Ba2HgO2Br2 (C2/m), [001] axis strained uniaxially by -1.2%; HSE06+BSE; binding energy of the lowest direct exciton: 1.260 eV; energy of the lowest bright exciton: 4.518 eV; refractive index at 589 nm with excitons: 2.093
La5Ag (P4/mmm); PBEsol; elastic constant C33: 43.29 GPa; elastic constant C44: 27.63 GPa; Poisson's ratio (Hill average): 0.247; longitudinal speed of sound in a polycrystal: 2.826 km/s; transverse speed of sound in a polycrystal: 1.639 km/s; elastic Debye temperature: 172.3 K
SnSTe (C2/m), -0.8% biaxial strain parallel to (100); rVV10; lowest optical phonon at the zone centre (negative if imaginary): 50.32 cm⁻¹
ZrMoS4 (R3m); r2SCAN+D3(BJ); lowest optical phonon at the zone centre (negative if imaginary): 29.13 cm⁻¹
TiCoNiAl (Pmmm); PET-OMat-S (machine-learned potential); energy of formation: -0.51 eV/atom
Hf2NbAs (P4/mmm); HSE06; density of states within about 0.2 eV of the Fermi level: 0.392 states/eV per atom; mean Fermi velocity: 5.309 10⁵ m/s; shear modulus (Hill average): 85.12 GPa; Young's modulus (Hill average): 213.4 GPa; elastic constant C11: 252.3 GPa; elastic constant C12: 115.4 GPa
Al2O3 (alumina) (Cmc21), +3% biaxial (001) strain at constant perpendicular cell length; DD-r2SCANH; theoretical band gap: 8.06 eV; vs lab value: unstrained Al2O3 (α, R-3c): band gap = 8.7 eV (single crystal)
Sr4GeS5 (I4), at p = 4 GPa; PET-OMat-S (machine-learned potential); lowest optical phonon at the zone centre (negative if imaginary): 61.56 cm⁻¹
La2FeZnO6 (R-3), at p = 15 GPa; HSE06; net moment: 0.20 μB/atom
La2Hf2O7 (C2/m); PBEsol; mean electron mass: 0.52 m_e
K4HCl2Br (P2/m); PBEsol0; theoretical smallest direct gap: 5.598 eV
Mg4ZnS4Te (I-4); r2SCAN; energy of formation: -1.37 eV/atom
FeRh3Al2 (P4/mmm); optPBE-vdW; energy of formation: -0.73 eV/atom
cubic lithium antimonide; PBE0-1/3; theoretical band gap: 2.15 eV; vs lab value: band gap = 1.25 eV (β)
LaZrBi (P4/nmm); PBEsol; bulk modulus: 74 GPa
Pt3Se4Te2 (P3m1), [11-20] axis strained uniaxially by +0.8%; rVV10 (remark: without LO-TO splitting); top optical phonon: 196 cm-1